Within LAK on r2SCAN geometries, an O atom (bonded to 1 Ga and 3 Zn; 2.65 Å from the defect) at an O vacancy holding one H (charge -1; as H on metal; the missing O was bonded to 2 In and 2 Zn; nearest metals Zn at 1.6 Å, Zn at 2.2 Å, In at 2.3 Å, In at 2.6 Å and Zn at 3.1 Å) in non-crystalline InGaZnO4 (remark: such values missed their lab check; a learned potential made the glass; it may ionize in a larger cell; metals trap two of the electrons, and in HSE06 such forms are almost never as stable as charge +1; includes a lasting rearrangement of the glass) is found to have a quadrupole coupling C_Q of ¹⁷O of 2.55 MHz. adsorbed NH3 + adsorbed I → adsorbed NH2 + adsorbed HI on Al-terminated Al3Ti(110) was studied in RPBE//rev-vdW-DF2 (remark: not checked against measurements), where its reaction energy (each species adsorbed separately) equals 1.12 eV. Within r2SCAN ΔSCF on r2SCAN+rVV10 geometries, a surface Al atom (bonded to 6 Ru and 3 Al, and to Cl of the adsorbate; level with the adsorbate-free surface's top heavy atom) beside reacted SiHCl3 (split into Cl2Si (on Ru), H (on Ru) and Cl (on Al and Ru)) on clean (110)-oriented RuAl surface (adsorbate coverage of 1.00 per nm²) (remark: its lab check passed, but had no case like this; its calibration, in a metal, may not carry over; other products may be lower) is found to have a core-level Al 2p3/2 binding energy (from the Fermi level, calibrated to one measured line) of 72.27 eV. An In atom (bonded to 6 O; 3.60 Å from the defect) at an O vacancy holding one H (charge -1; as H on metal; the missing O was bonded to 4 In; nearest metals Ga at 1.6 Å, In at 2.2 Å, In at 2.3 Å, In at 2.6 Å and In at 3.7 Å) in amorphous oxide of In and Ga in the atomic ratio 3:1 was studied in r²SCAN (remark: not checked against measurements; a learned potential made the glass; it may ionize in a larger cell; metals trap two of the electrons, and in HSE06 such forms are almost never as stable as charge +1; without the cell's charged background, about 0.2 eV higher per unit of positive charge; with the core hole its sign may differ), where its initial-state In 1s binding-energy shift (relative to its element's mean in the defect-free film) equals 0.11 eV and its initial-state In 1s binding-energy shift (relative to the same atom without the defect) equals 0.06 eV. Within GGA-PBEsol, the band of the O-H stretch of OH bonded to Si (2 modes per cell) on amorphous SiO2 surface carrying 4.1 × 10¹⁴ OH/cm² (simulation cell of 1.5 nm²) (remark: not checked against measurements; one small patch, and a learned potential made the glass) is found to have an infrared intensity (per cell, field normal to the surface) of 67 km/mol. Within RPBE, the Si surface vacancy on Si/V-terminated C40-VSi2(0001) (surface reconstruction not considered) (remark: the same calculation in r2SCAN missed its lab check on pure metals' adatoms; its lowest form is V vacancy plus V on Si's site; uses lower magnetic states in which it wasn't relaxed; this ideal face wouldn't be stable in equilibrium) is found to have a migration barrier (along the faster of two perpendicular surface axes) of 0.44 eV, an activation energy of diffusion, formation plus migration (along the faster of two perpendicular surface axes, stoichiometric crystal at 300 °C) of 1.35 eV, a migration barrier counted from the lowest metastable state on its path (along the faster of two perpendicular surface axes) of 0.44 eV, a migration barrier (along the slower of two perpendicular surface axes) of 0.83 eV, an activation energy of diffusion, formation plus migration (along the slower of two perpendicular surface axes, stoichiometric crystal at 300 °C) of 1.74 eV and a migration barrier counted from the lowest metastable state on its path (along the slower of two perpendicular surface axes) of 0.83 eV. Within r2SCAN+rVV10, a β-Ga2O3 film (C2/m phase, (001) orientation, free-standing, 6 cation layers) (indexed with a = 12.2 Å, b = 3.0 Å, c = 5.8 Å, (2×1) slab, each surface with 2 adsorbed HF per 37 Å²) (remark: not checked against measurements) is found to have a surface stress along the cell's 6.08 Å edge (positive if tensile) of -0.91 N/m, a surface stress perpendicular to the cell's 6.08 Å edge (positive if tensile) of -0.60 N/m and a magnitude of the shear surface stress along the cell's 6.08 Å edge of 0.00 N/m. Within r2SCAN+rVV10, the reaction B(CH3)3(g) → B(CH3)2* + CH3* (dissociative adsorption) at the two atoms of one dimer (bare Ge and bare Ge) on otherwise H-passivated Ge(001)-2×1 surface (surface supercell of 2.56 nm²) (remark: not checked against measurements) is found to have an adsorption energy before reaction (negative if bound) of -0.41 eV and a reaction energy (from the separated reactants to the product) of -1.39 eV. Within PBE0-D3(BJ)//ωB97X-D3(BJ), gaseous AlMeF2 (name: difluoro(methyl)aluminium) (remark: not checked against measurements) is found to have an adiabatic electron affinity of 0.49 eV and an anion vertical detachment energy of 1.44 eV. Within PBE0-D3(BJ)//ωB97X-D3(BJ), a ligand-exchange intermediate for ZrF4(g) + Al(CH3)3(g) → Zr(CH3)F3(g) + Al(CH3)2F(g) (S = 0, new bonds formed and old bonds not yet broken) (remark: not checked against measurements) is found to have an enthalpy at 298 K relative to the separated reactants of -85.7 kJ/mol. Within r²SCAN, a Zr vacancy defect in baddeleyite (ZrO2) (total magnetic moment 1 μB for q = -1 and 0 μB for q = -2, metastable configuration at q = -1) (remark: one charge is never the lowest (negative U); the host also self-traps holes; such energies were too low in their lab check) is found to have a vertical photoionization energy (hole release from charge -1) of 2.69 eV. A Ga atom (neighbours O at 1.84, 1.85 and 1.87 Å; H at 1.55 Å; nearest metal Zn at 2.94 Å; 1.55 Å from the defect) at interstitial H (charge -1; as H on metal; nearest metals Ga at 1.5 Å, Zn at 1.7 Å, Ga at 2.9 Å, Ga at 3.3 Å and Ga at 3.4 Å) in In-Ga-Zn oxide (amorphous, 1:4:1 metal atomic ratio) was studied in r²SCAN (remark: not checked against measurements; a learned potential made the glass; usually not the lowest form at this charge; without the cell's charged background, about 0.2 eV higher per unit of positive charge; with the core hole its sign may differ), where its initial-state Ga 1s binding-energy shift (relative to its element's mean in the defect-free film) equals -0.06 eV and its initial-state Ga 1s binding-energy shift (relative to the same atom without the defect) equals -0.30 eV. Within HSE06-D3//r2SCAN+rVV10, H2O adsorbed on a bare amorphous Al2O3 slab (coverage 0.90 per nm², reacted: split into OH (on Al) and H (on O), 1 O-H bond opened) (remark: not checked against measurements; one small patch, and a learned potential made the glass; other products may be lower) is found to have a reactive adsorption energy from the gas (negative if exothermic) of -2.10 eV. antiperovskite La3PbC (at the r2SCAN equilibrium geometry) was studied in LAK, where its product ρλ of resistivity and mean free path (constant mean free path) equals 24.8 ×10⁻¹⁶ Ω m². layered perovskite Sr3Ti2O7 (Ruddlesden-Popper type) with Zr occupying 1 of the Ti sites in every 2 formula units (stress-free, space group C2, the ideal Ruddlesden-Popper cell's axes a ≤ b, single domain at 0 K and fixed strain) was studied in GGA-PBEsol (remark: the same calculation in r2SCAN+rVV10 missed its lab check; a very soft mode makes the permittivity uncertain along one axis; functionals disagree over twofold along one direction; the cell is polar, so this may be a frozen ferroelectric's response; its symmetry isn't settled), where its lowest principal static permittivity equals 28.2, its middle principal static permittivity equals 380 and its lower bound on the highest principal static permittivity equals 290. Within r2SCAN on r2SCAN+rVV10 geometries, Y substituting for Hf at the 180° domain wall on (110) in ferroelectric orthorhombic (Pca2_1) Hf0.5Zr0.5O2 (with the tetragonal pattern reversed and the polar layers in register, cations ordered in planes that alternate along c, charge -1, defect at (0, 0, 0) of the non-polar parent's cell, one defect per 74 Å² of wall, wall moving with oxygen crossing the cation plane) (remark: not checked against measurements; depends on the cell's width; uncorrected for its images' field, which can attract the wall) is found to have a highest overall climb for the wall to pass the defect (easier direction) of 0.337 eV and a highest overall climb for the wall to pass the defect (harder direction) of 0.380 eV.